DFT results

Task: estimate the r²SCAN + SOC result for KAu5 [P6/mmm] (relaxed using the r2SCAN functional).
Answer: resistivity–mean free path product for transport along a, constant-λ approximation 22.0 ×10⁻¹⁶ Ω m², (ρ₀λ)_c, constant mean free path 13.7 ×10⁻¹⁶ Ω m² and ρ×λ figure of merit (constant mean free path, from the isotropic average of the conductivity tensor) 18.3 ×10⁻¹⁶ Ω m²

Q: What does HSE06 on r²SCAN geometries give for a Zn atom (bonded to 4 O at 1.93 to 2.03 Å) in amorphous In-Zn mixed oxide with a molar In-to-Zn ratio of 1:3 (defect-free quenched configuration #3) (remark: such values missed their lab check; a learned potential made the glass)?
A: The ⁶⁷Zn quadrupole coupling constant (C_Q) is 16.1 MHz.

Task: estimate the HSE06 hybrid DFT result for copper at an interstitial site in beta-moly disilicide [P6_222] (using elemental reference phases for the atomic chemical potentials) (remark: an unsure finite-size correction; a lower state may be missing; not checked against measurements).
Answer: defect formation energy with EF halfway between the VBM and CBM 4.11 eV, most stable charge state with the Fermi level at midgap 1 e, formation energy at the VBM for charge state +1 3.84 eV and formation energy at the VBM for charge state 0 4.36 eV

Q: What does HSE06 hybrid DFT give for a hydrogen substitutional on tellurium in hexagonal molybdenum(IV) telluride?
A: The d_min(H–Mo), q = +1 is 2.09 Å, the magnitude of the H displacement from its lattice site for defect charge +1 is 0.91 Å, the d_min(H–Mo), q = 0 is 1.91 Å, the magnitude of the H displacement from its lattice site for defect charge 0 is 1.06 Å, the d_min(H–Mo), q = -1 is 1.95 Å and the magnitude of the H displacement from its lattice site for defect charge -1 is 1.04 Å.

Task: estimate the CCSD(T)//ωB97X-D3(BJ) result for the gas-phase electron-impact dissociative ionization GeH2I + e⁻ → I⁺ + GeH2 + 2e⁻ (remark: not checked against measurements).
Answer: reaction threshold energy from thermochemistry at 0 K 12.01 eV

Q: What does r²SCAN+rVV10 give for the etch step (*Si)2(*SiBr)SiBr + HCl(g) → (*Si)2SiBrCl + *SiHBr (HCl breaking the Si-Si dimer bond) on Br/Si(100)-(2×1) with Br-Si-Si-Br dimers (supercell cross-section 1.18 nm²)?
A: The Δμ⊥ per cell (initial surface → TS, outward positive) is -0.12 e Å, the Hirshfeld atomic charge q(Cl) of the reacting atom at the TS is -0.20 e, the Hirshfeld atomic charge q(H) of the reacting atom at the TS is -0.05 e and the outward supercell dipole with surface-bound products minus that of the starting surface is 0.00 e Å.

Task: estimate the PBEsol on r²SCAN geometries result for the model's 34 O atoms bonded to four Zr in the amorphous ZrO2 in a stack of metal-insulator-metal stack (amorphous ZrO2, TiN(001) electrodes) (remark: atoms' shifts narrowly missed their lab check; one small model of the interface; the stack has a lower, rebuilt form; the shift's zero is unsure by a few tenths of an eV).
Answer: mean oxygen 1s core-level binding-energy shift (initial state) from the average over the amorphous ZrO2 region 3 to 5.5 Å from the metal 0.21 eV, minimum initial-state O 1s binding energy minus the mean value in the amorphous ZrO2 layer 3–5.5 Å from the metal -0.19 eV and maximum initial-state contribution to the O 1s binding-energy shift, measured from the mean line 3 to 5.5 Å into the amorphous ZrO2 from the metal 0.72 eV

Task: estimate the r²SCAN+rVV10 result for an O atom (bonded to H and C, and to Ti of the surface) of intact adsorbed acetic acid on clean C54 TiSi2(001) surface (adsorbed at an areal density of 0.64/nm²) (remark: the thin slab distorts; the surface is metastable, as it has a lower form).
Answer: d_O-H 0.97 Å, d_O-C 1.48 Å, bond length between adsorbate O and surface Ti 2.15 Å and z coordinate relative to the highest non-hydrogen atom of the slab without adsorbate 1.9 Å

Task: estimate the rev-vdW-DF2 result for an ordered monolayer of the phosphonic acid C6H7O3P (R-PO(OH)2 → RPO3* + H2, R = phenyl) on bare Cu(100) substrate (grafting density 4.51 molecules/nm², 2 per simulation cell) (remark: this kind of calculation missed its lab check).
Answer: monolayer thickness d between the uppermost atoms of the uncoated substrate and of the molecules, neglecting H 6.8 Å

Q: What does r²SCAN+rVV10 give for the reaction Hf(NEtMe)4 → Hf(NEtMe)3* + NEtMe* (dissociative adsorption) on clean Ge(100)-p(2×2) with buckled dimers (periodic surface cell, 1.28 nm²) (remark: crowded by its periodic images)?
A: The ΔE_ZPE of the intrinsic activation barrier (adsorbed state → TS) is 0.00 eV and the ZPE(TS) − ZPE(separated reactants) is 0.03 eV.

Task: estimate the HSE06 + Boltzmann transport with a constant mean free path result for LuAgSi [P-62m] (relaxed using the r2SCAN functional) (remark: not checked against measurements).
Answer: orbital magnetoresistance with the field perpendicular to the current (three-axis average, field × mean free path = 100 T nm) 3.1 %, orbital magnetoresistance with the field perpendicular to the current (three-axis average, field × mean free path = 1000 T nm) 110 %, longitudinal orbital MR ratio [ρ(B) − ρ(0)]/ρ(0) at Bℓ = 100 T nm, three-axis mean 0.80 % and longitudinal orbital MR ratio [ρ(B) − ρ(0)]/ρ(0) at Bℓ = 1000 T nm, three-axis mean 15 %

Task: estimate the r2SCAN meta-GGA result for an O atom (bonded to 2 In and 2 Zn; 3.93 Å from the defect) at an O vacancy holding one H (charge +1; as H on metal; the missing O was bonded to 1 In and 3 Zn; nearest metals Zn at 1.8 Å, In at 2.1 Å, Zn at 2.4 Å, Zn at 2.4 Å and In at 3.6 Å) in amorphous In-Ga-Zn oxide (In:Ga:Zn = 5:1:6) (remark: not checked against measurements; a learned potential made the glass; without the cell's charged background, about 0.2 eV higher per unit of positive charge; with the core hole its sign may differ).
Answer: initial-state O 1s core-level binding energy shift relative to the O average in the defect-free film -0.15 eV and initial-state contribution to the O 1s binding energy shift, referenced to the same atom with no defect present 0.12 eV

Q: What does r²SCAN + Boltzmann transport with a constant mean free path give for RbTe6 [C2/c] (geometry optimized at the r²SCAN level, axis convention b < a < c) (remark: not checked against measurements; without dispersion, so weakly bound layers or chains may lie too far apart)?
A: The orbital magnetoresistance with the field perpendicular to the current (three-axis average, field × mean free path = 100 T nm) is 2.5 %, the orbital magnetoresistance with the field perpendicular to the current (three-axis average, field × mean free path = 1000 T nm) is 130 %, the longitudinal orbital MR ratio [ρ(B) − ρ(0)]/ρ(0) at Bℓ = 100 T nm, three-axis mean is 1.4 % and the longitudinal orbital MR ratio [ρ(B) − ρ(0)]/ρ(0) at Bℓ = 1000 T nm, three-axis mean is 53 %.

Task: estimate the harmonic transition-state theory on optB88-vdW//rev-vdW-DF2 result for the reaction Ru(cod)(CO)3* → Ru(cyclo[CCH2CH2CHCHCH2CH2CH])(CO)3* + H* on Ru(0001) (cod: 1,5-cyclooctadiene) (remark: the same calculation in rev-vdW-DF2 missed its lab check on barriers; a ligand is bound by another atom than usual).
Answer: base-10 logarithm of the forward reaction rate constant in s⁻¹ at 200 °C 9.1, base-10 logarithm of the forward reaction rate constant in s⁻¹ at 300 °C 9.7, base-10 logarithm of the forward reaction rate constant in s⁻¹ at 400 °C 10.2 and log10 of the reverse rate constant in s⁻¹ at 300 °C, per site at unit coverages 5.0

Task: estimate the B2GP-PLYP-D3(BJ)//ωB97X-D3(BJ) result for the gas-phase dissociative ionization e⁻ + Hf(NHMe)4 → Hf(NHMe)3 + NHMe⁺ (rearranged) + 2 e⁻ (remark: not checked against measurements).
Answer: reaction threshold energy from thermochemistry at 0 K 10.27 eV

Q: What does rev-vdW-DF2 give for Al(EtCp)I2 adsorbed on Al/Co-terminated CoAl(110) (remark: a bond is so stretched that an adsorbate may be little more than its pieces; some starts fell apart, so it may be short-lived)?
A: The shortest interfacial Al–Co bond, adsorbate Al to surface Co is 2.31 Å, the minimum Al-Al bond length between adsorbate and surface is 2.57 Å, the shortest interfacial C–Co bond, adsorbate C to surface Co is 2.05 Å, the shortest interfacial C–Al bond, adsorbate C to surface Al is 2.32 Å, the shortest interfacial I–Co bond, adsorbate I to surface Co is 2.60 Å and the shortest interfacial I–Al bond, adsorbate I to surface Al is 3.04 Å.

Task: estimate the harmonic transition-state theory on rev-vdW-DF2 result for the reaction SiCl2N(CH3)2* → SiClN(CH3)2* + Cl* on Si-terminated TiSi(210) (axes b < c < a) (remark: this method missed its lab check on barriers).
Answer: base-10 logarithm of the forward reaction rate constant in s⁻¹ at 200 °C 12.5, base-10 logarithm of the forward reaction rate constant in s⁻¹ at 300 °C 12.5, base-10 logarithm of the forward reaction rate constant in s⁻¹ at 400 °C 12.5 and log10 of the reverse rate constant in s⁻¹ at 300 °C, per site at unit coverages 10.6

Task: estimate the rev-vdW-DF2//r²SCAN+rVV10 result for the etch reaction HfF4(s) + 3 HBr(g) → HfFBr3(g) + 3 HF(g) of HfF4 in its bulk form [C2/c] (remark: only r2SCAN+rVV10 has a lab check's verdict).
Answer: overall reaction energy per removed atom 2.64 eV

Q: What does harmonic transition-state theory on r²SCAN+rVV10//rev-vdW-DF2 give for the reaction MoOCl3* + Zn* → MoOCl2* + ZnCl* on Mo(110) (remark: the same calculation in rev-vdW-DF2 missed its lab check on barriers; only an estimate, as no saddle converged)?
A: The log10 of the forward rate constant in s⁻¹ at 200 °C, per site at unit coverages is 5.1, the log10 of the forward rate constant in s⁻¹ at 300 °C, per site at unit coverages is 6.5, the log10 of the forward rate constant in s⁻¹ at 400 °C, per site at unit coverages is 7.4 and the log10 of the reverse rate constant in s⁻¹ at 300 °C, per site at unit coverages is 8.9.

Q: What does r2SCAN meta-GGA give for a molybdenum substitutional in wolfram (W) [Im-3m] (remark: not checked against measurements)?
A: The solution energy of Mo relative to bulk Mo is 0.00 eV.

Task: estimate the transition-state theory on HSE06-D3(BJ)//r²SCAN+rVV10 result for tetrakis(dimethylamido)hafnium adsorbed on a full inhibitor layer of trichloro(propyl)silane (bound by Si(nPr)Cl3 + H* → SiC3H7Cl2* + HCl; 2.5 per nm²) on a-HfO2 slab with 6.7 surface OH per nm² (simulation cell cross-section 1.19 nm²) (remark: not checked against measurements; one patch of a glass that a learned potential made; with estimated vibrations).
Answer: activation energy of non-dissociative desorption at 250 °C (Arrhenius) 0.82 eV, log10[k_des,mol (s⁻¹)] at 150 °C 9.3, log10[k_des,mol (s⁻¹)] at 250 °C 11.2 and log10[k_des,mol (s⁻¹)] at 350 °C 12.4

Q: What does PBEsol (partly with r²SCAN force constants) + T-matrix and Boltzmann transport give for an aluminum substitutional on silicon in 4H-carborundum (4H phase, 1×10²⁰ cm⁻³ defects on Si h sites, charge state -1, without free-carrier scattering) (remark: the same calculation in r2SCAN missed its lab check on dopants that give free carriers; the defect's scattering is probably a little low)?
A: The mean phonon-defect scattering rate τ⁻¹ at 2 THz from the force-constant perturbation VK alone is 0.014 ns⁻¹, the mean phonon-defect scattering rate τ⁻¹ at 3 THz from the force-constant perturbation VK alone is 0.070 ns⁻¹, the mean phonon-defect scattering rate τ⁻¹ at 4 THz from the force-constant perturbation VK alone is 0.24 ns⁻¹, the mean phonon-defect scattering rate τ⁻¹ at 6 THz from the force-constant perturbation VK alone is 2.4 ns⁻¹, the mean phonon-defect scattering rate τ⁻¹ at 8 THz from the force-constant perturbation VK alone is 21 ns⁻¹ and the mean phonon-defect scattering rate τ⁻¹ at 12 THz from the force-constant perturbation VK alone is 21 ns⁻¹.

Q: What does rev-vdW-DF2//r²SCAN+rVV10 give for AlMe3 adsorbed on hydroxylated wurtzite ZnO(0001), with 5.6 bridging OH per nm² (molecular adsorption, coverage 0.92 nm⁻²) (remark: not checked against measurements; partly dissociated, with a bond stretched by over 18%; the slab has an unscreened polarization field; counts from the monomer, though the vapour can be largely dimers; at best metastable, as a reacted form is lower in r2SCAN+rVV10; a bond of the surface opens)?
A: The ΔE_ads (negative means binding) is -1.93 eV.

Q: What does r2SCAN meta-GGA give for a Ga atom (bonded to 4 O; 2.23 Å from the defect) at an O vacancy (charge +2; the missing O was bonded to 1 In and 2 Ga; nearest metals Ga at 2.1 Å, In at 2.1 Å, Ga at 2.2 Å, Ga at 2.6 Å and Ga at 3.4 Å) in amorphous In-Ga mixed oxide with a molar In-to-Ga ratio of 1:2 (remark: such values missed their lab check; a learned potential made the glass; includes a lasting rearrangement of the glass)?
A: The C_Q(⁷¹Ga) is 26.5 MHz and the EFG tensor asymmetry is 0.35.

Q: What does HSE06 hybrid DFT give for ZrBi [Cmcm] (crystal structure from r²SCAN, cell edges a, b, c in order of increasing length)?
A: The areal ballistic conductance for transport normal to the (111) plane is 0.239 ×10¹⁵ S/m².

Q: What does r²SCAN+rVV10 give for initially bare anatase TiO2(101), after adsorbing 0.9 HBr per nm² (1.16 nm² cell)?
A: The vacuum-level shift ΔE_vac from the unmodified surface, with the slab-interior potential as reference is 0.35 eV.

Q: What does rev-vdW-DF2 give for the reaction CHCHCHCC* → CHCHCH* + C2* on Si-terminated CoSi2(111) precovered with 16.1 Si per nm² (1.12 nm² cell) (remark: not checked against measurements; the products may have a lower form, or attract)?
A: The reaction energy with each species adsorbed separately is 1.54 eV.

Task: estimate the HSE06-D3(BJ)//r²SCAN+rVV10 result for the etch step (*Ge)(*GeH)(*Si)Si(OH) + HF(g) → (*Ge)(*GeH)SiF(OH) + *SiH (HF breaking the Si-Si back bond) on Si0.5Ge0.5(100) fully covered by OH–Si–Ge–H dimers, with the adsorbates on alternating sides of the row (reactant geometry at Si: r(Si–O) = 1.66, r(Si–Si) = 2.36, r(Si–Ge) = 2.40 and 2.47 Å, scissile bond 2.36 Å, A_cell = 1.22 nm²) (remark: its k-points omit Γ, so the gap may be too wide; one random arrangement of the alloy).
Answer: theoretical initial thin-slab band gap including surface states 1.89 eV, pre-reaction highest occupied energy level of the slab with respect to vacuum -4.99 eV, slab LUMO energy vs. vacuum before the reaction step -3.10 eV, theoretical Eg of the thin slab at the TS, surface states included 1.97 eV and theoretical gap between the highest occupied and lowest unoccupied levels of the thin slab with adsorbed products, including surface states 2.07 eV

Q: What does r²SCAN-D4//ωB97X-D3(BJ) give for gaseous Mo(CO)5(PMe3) (name: pentacarbonyl(trimethylphosphine)molybdenum) (remark: not checked against measurements)?
A: The vertical ionization energy is 7.85 eV and the ionization energy (adiabatic) is 7.61 eV.

Task: estimate the r2SCAN meta-GGA result for an O atom (bonded to 1 In, 1 Ga and 1 Zn; 3.40 Å from the defect) at an O vacancy (charge +2; the missing O was bonded to 2 In and 1 Ga; nearest metals In at 2.4 Å, Ga at 2.6 Å, Ga at 2.8 Å, In at 3.0 Å and Ga at 3.2 Å) in In-Ga-Zn oxide (amorphous, 1:2:1 metal atomic ratio) (remark: such values missed their lab check; a learned potential made the glass).
Answer: nuclear quadrupole coupling constant C_Q of ¹⁷O 5.63 MHz and EFG tensor asymmetry 0.35

Q: What does DFT (PBEsol) give for Ti at the coincidence interface of Cu(111) with Ta-terminated WC-type TaN(0001) (one solute atom per 0.66 nm², matched at 4:3 surface cells, rotated by 30°, TaN strained by -0.6% and -0.6%) (remark: not checked against measurements; an idealized interface, with no sites tried inside the TaN)?
A: The energy change on moving the solute from a substitutional site in bulk Cu to the most stable segregation site is -0.25 eV.

Task: estimate the ωB97M-V//ωB97X-D3(BJ) result for the gas-phase reaction SiH2Br⁻ → SiH2 + Br⁻ (remark: not checked against measurements).
Answer: energy of dissociation at 0 K 1.68 eV